DFT results

1. Ca2ScGaS5 [Cmc2_1, No. 36]: r²SCAN modulus of elasticity in shear 30.9 GPa, Young's modulus E 78.0 GPa, Poisson coefficient 0.26, crystallographic density Dx 3.11 g cm⁻³, modulus of hydrostatic compression 53.8 GPa, universal anisotropy factor AU 0.74
2. YNi2Cu3 [P6/mmm, No. 191]: r²SCAN modulus of elasticity in shear 63.4 GPa, Young's modulus E 165 GPa, Poisson coefficient 0.30, crystallographic density Dx 7.91 g cm⁻³, modulus of hydrostatic compression 141 GPa, universal anisotropy factor AU 0.08